Computed values

Li$_{3}$CrF$_{6}$ (R$\bar{3}$, No. 148) by r²SCAN+U -> computed band gap 4.24 eV
Rb2PdSe3S3 (Pm) by r²SCAN+rVV10 -> volume 27.3 Å³/atom
Bi3Fe5O12 (Ia-3d) by r²SCAN+U -> density 7.23 g/cm³, energy above competing phases 13 meV/atom
RbFeTi$_{2}$O$_{6}$ (Immm, No. 71) by r2SCAN -> net moment 0.00 μB/atom
PbBi$_{2}$O$_{4}$ (P$\bar{1}$, No. 2) by r²SCAN+rVV10 -> computed band gap 2.26 eV
As$_{2}$O$_{3}$ (C2, No. 5) by HSE06 -> computed band gap 4.72 eV; vs lab value: As2O3 (phase not stated): band gap = 4.0 eV (approximate value)
RbInTe$_{2}$ (I4/mcm, No. 140) by r²SCAN+rVV10 -> density 5.27 g/cm³, energy above competing phases -85 meV/atom, cohesive energy 3.02 eV/atom
Mn$_{6}$RhIrN (Pmmm, No. 47) by r2SCAN -> energy of formation -0.41 eV/atom
LiOH (P3$_{1}$12, No. 151) by optB86b-vdW -> computed least direct gap 4.68 eV
2H-NbSe2 (P63/mmc) by optB86b-vdW -> density 6.28 g/cm³, states at Fermi level 1.014 per eV per atom; vs lab value: density = 6480 kg/m³, or 6.48 g/cm³
RuCrO4 (P2_1/c) by r²SCAN+U -> energy of formation -1.70 eV/atom
K$_{2}$TcBr$_{6}$ (P4/mnc, No. 128) by r²SCAN+rVV10 -> density 4.02 g/cm³, energy above competing phases -77 meV/atom, cohesive energy 3.20 eV/atom